Computed values

- ZrPo (P63/mmc): BLYP (remark: doubtful) average Fermi velocity 3.178 10⁵ m/s